Computed values

## reaction RuCp2* → Ru(Cp)* + (Cp)* on Ru(0001) precovered with 5.0 O per nm², 1.59 nm² cell
rev-vdW-DF2 results
remark: this method missed its lab check on clean surfaces' barriers; DFT didn't follow the whole path; the clean surface's value is doubtful
energy of the transition state less that on the clean surface, both relative to the gas: 0.26 eV

## reaction Mo((CH3)3CN)2(N(CH3)2)2* → Mo(CH3C(CH2)(CH3)N)((CH3)3CN)(N(CH3)2)2* + H* on Mo(110) precovered with 9.1 NH per nm², 1.75 nm² cell
RPBE//rev-vdW-DF2 results
remark: the layer rearranges into a higher form than its reference, and a lower one may exist; getting through the layer probably has a higher barrier; it binds differently on the clean surface
energy of the transition state less that on the clean surface, both relative to the gas: 3.47 eV

## dissociation of adsorbed O2 into 2 O adatoms on Rh(111) with CH2CHCH2 preadsorbed at 2.0 nm⁻², 1.01 nm² cell
optB88-vdW//rev-vdW-DF2 results
remark: the same calculation in rev-vdW-DF2 missed its lab check on clean surfaces' barriers; the clean surface's value is doubtful
energy of the transition state less that on the clean surface, both relative to the gas: -0.18 eV